Computed values

ScGaAl [P4/nmm] | MACE-MPA-0 (machine-learned potential) (remark: without LO-TO splitting) | highest phonon wavenumber at q = 0 (without LO–TO splitting) 279 1/cm
Sr2GaGe [Amm2] | r2SCAN meta-GGA (remark: doubtful) | room-temperature resistivity 73.7 micro-ohm cm
NaH₃N₃C₃O₃Cl [R3m], -2.25% biaxial strain in the (0001) plane, other dimensions held | HLE16 | average high-frequency dielectric constant 2.135 | orientationally averaged refractive index in the long-wavelength limit 1.461 | double refraction (n_e − n_o) -0.246
SrCdO₂ [Pnma] | r2SCAN+D3(BJ)-ATM | computed smallest direct gap 1.290 eV
Ag₂ZnSiSe₂S₂ [C2] | r2SCAN meta-GGA | E_f -0.55 eV atom⁻¹
NbRuIrCo [Pmmm] | HSE06 hybrid DFT | lowest Γ-point phonon frequency excluding acoustic modes (imaginary reported as negative) 152.5 1/cm
Ba₂CaTe₃ [P3̄m1] | N12 | V/N 38.6 Å^3/atom
Mg₂Zn₂SnGeO₈ [C2/m] | WC | V/N 11.1 Å^3/atom